Calculated properties

α-cristobalite SiO2(101) with 4.9 single silanols per nm², band of the O-H stretch of OH bonded to Hf and Si (one mode per cell) at the reacting site after the step O-H* + Hf(NEt2)4 → O-Hf(NEt2)3* + HNEt2, 1.6 nm² cell / r²SCAN+rVV10 (remark: such values missed their lab check in r2SCAN+rVV10; the product may have lower forms) / wave number (harmonic) 3689 cm^-1 / anharmonicity-corrected wavenumber (Morse model) 3491 cm^-1 / harmonic frequency of the deuterated isotopologue (D replacing H) 2686 cm^-1